Q: What does PBEsol on HSE06 geometries give for a regular Si-Si bond with added NH (charge 0; 1.4 Å into the Si from the interface; nearest its centre are N at 0.1 Å, H at 1.1 Å and Si at 1.7 Å) in a stack of model structure 2 for the SiO$_{2}$-on-Si(001) system (remark: atoms' shifts narrowly missed their lab check; one small model of the interface)?
A: The initial-state contribution to the defect-induced Si 2p binding-energy shift ΔE$_{B}$ of an individual atom 3.1 Å from the defect center (algebraically higher of 2 distinct shifts at that distance) is 0.11 eV, the defect-induced initial-state Si 2p CLS of a single atom at 3.4 Å from the centre of the defect is -0.12 eV, the defect-induced initial-state Si 2p CLS of a single atom at 3.6 Å from the centre of the defect is 0.06 eV, the initial-state ΔBE(Si 2p) due to the defect (single atom, lower ΔBE of 2 site types 3.7 Å from defect center) is -0.04 eV, the initial-state contribution to the defect-induced Si 2p binding-energy shift ΔE$_{B}$ of an individual atom 3.7 Å from the defect center (algebraically higher of 2 distinct shifts at that distance) is 0.10 eV and the defect-induced initial-state O 1s CLS of a single atom at 3.7 Å from the centre of the defect is 0.06 eV.